compound & system & theory & remark & ω_harm [cm-1] & harmonic wavenumber with deuterium substituted for hydrogen [cm-1] \\
\hline
p(2×2) buckled-dimer reconstruction of clean Si(100) & band of the bend of CH bonded to two C and Hf (the 2nd highest in wavenumber of 6 such; one mode per cell) at the reacting site after the step HfCp(NMe2)3 → Hf(C5H5)(NMe2)2* + NMe2*, 1.2 nm² cell & r2SCAN+rVV10 & the product may have lower forms & 1282 & 1005 \\